Simulation summary

Within GGA-PBEsol, a substitutional iodine impurity at the sulfur site (site 1 of 4) in 8H-zinc sulfide (#186) (1/32 substitution) (remark: doubtful: the moment doesn't fit the electron count, so bands are partly filled on this k-mesh) is found to have a net spin moment of the cell of 0.557 μB and a largest spin moment on one atom of 0.028 μB.
Within HSE, a neutral vacant phosphorus site (next to 1 Ga and 3 In) in orthorhombic In₅GaP₆ (#21) (calculated in a cell of 24 atoms) (remark: doubtful) is found to have a net spin moment of the cell of 0.000 μB and a largest spin moment on one atom of 0.000 μB.
A substitutional nickel dopant in diamond (carbon) (1/54 substitution) was studied in r²SCAN (remark: doubtful), where its net spin moment of the cell equals 1.999 μB and its largest spin moment on one atom equals 0.940 μB.
A neutral vacant antimony site (site 3 of 3) in monoclinic Ga₆AlAs₄Sb₃ (#8) (calculated in a cell of 42 atoms) was studied in r²SCAN (remark: doubtful), where its net spin moment of the cell equals 0.903 μB.
Within GGA-PBEsol, a substitutional cobalt impurity at the copper site in tetragonal BaCu₂O₂ (#141) (1/12 substitution) (remark: doubtful: it relaxed to a cell whose proportions differ from the given one's by over 8%) is found to have a net spin moment of the cell of 2 μB and a largest spin moment on one atom of 1.672 μB.
A substitutional gold impurity at the iridium site (next to 12 Ir) in cubic CrIr₇ (#225) (1/28 substitution) was studied in r²SCAN (remark: doubtful), where its net spin moment of the cell equals 8.13 μB.
Within r²SCAN, a substitutional zinc impurity at the scandium site in scheelite-type scandium vanadate (1/10 substitution) is found to have a net spin moment of the cell of 0.998 μB and a largest spin moment on one atom of 0.041 μB.
A neutral Cu interstitial in FeAs2O (Pmc21) (32-atom cell) was studied in r2SCAN+rVV10, where its net spin moment of the cell equals 0.926 μB and its largest spin moment on one atom equals 3.187 μB.
Within GGA-PBEsol, a substitutional arsenic impurity at the cobalt site (6-fold site) in cubic Ti₄Co₇Ge₆ (#229) (1/14 substitution) (remark: doubtful) is found to have a net spin moment of the cell of 0.034 μB.
Within DFT-LDA, a neutral vacant nitrogen site in trigonal KAg₃CdC₆N₆ (#149) (calculated in a cell of 34 atoms) is found to have a net spin moment of the cell of 1 μB and a largest spin moment on one atom of 0.864 μB.
A substitutional oxygen impurity at the nitrogen site in rhombohedral barium nitride hydride (Ba₂NH) (#160) (1/7 substitution) was studied in r2SCAN+D3(BJ) (remark: doubtful), where its net spin moment of the cell equals 0.000 μB and its largest spin moment on one atom equals 0.000 μB.
Within HSE12, a substitutional bismuth impurity at the vanadium site (next to 6 Se) in trigonal Mo₂V₂S₃Se₅ (#156) (1/6 substitution) is found to have a net spin moment of the cell of 5.395 μB and a largest spin moment on one atom of 1.362 μB.
A substitutional sodium impurity at the strontium site in orthorhombic SrSc₂TiO₆ (#31) (1/4 substitution) was studied in r²SCAN, where its net spin moment of the cell equals 1 μB and its largest spin moment on one atom equals 0.591 μB.
Within r2SCAN+rVV10, a substitutional zinc impurity at the bismuth site in hexagonal Bi₂Ge₃O₉ (#176) (1/4 substitution) (remark: doubtful: the moment doesn't fit the electron count, so bands are partly filled on this k-mesh) is found to have a net spin moment of the cell of 0.778 μB and a largest spin moment on one atom of 0.111 μB.
A substitutional tin impurity at the aluminum site (site 1 of 2) in trigonal ScAlN₂ (#156) (1/8 substitution) was studied in r²SCAN (remark: doubtful), where its net spin moment of the cell equals 0.499 μB and its largest spin moment on one atom equals 0.071 μB.
A neutral As vacancy (site 7 of 8) in In7AlAs8 (R3m) (48-atom cell) was studied in HSE (remark: doubtful), where its net spin moment of the cell equals 1 μB.